Calculated properties

## trigonal As2 Ni1 O6(10-11) surface (P-31m), O-terminated, with O and As beneath
r2SCAN+U results
surface energy: 1.08 J/m2

## orthorhombic copper indium zirconium selenide CuInZrSe3 (Cmcm), nitrogen at the selenium position, Wyckoff site 8f, x = 0, y = 0.37, z = 0.05
HSE06 results
(0/−) charge transition level above the VBM: 0.00 eV
(0/−) charge transition level below the CBM: 0.79 eV

## Gd2S3-type Y2O3, fluorine at the oxygen position, Wyckoff position 4c at (0.03, 0.25, 0.39), growth conditions giving the defect its lowest formation energy
r2SCAN with HSE06 band edges results
ΔH_f (E_F = E_VBM + E_g/2): -1.71 eV

## orthorhombic N2 O1 Si2 (Cmc2_1), phosphorus at the silicon position complexed with carbon at the nitrogen position
HSE06 results
metastable (0/−) charge transition level above the VBM: 6.35 eV
metastable (0/−) charge transition level below the CBM: 0.25 eV
metastable (−/2−) charge transition level above the VBM: 5.00 eV
metastable (−/2−) charge transition level below the CBM: 1.61 eV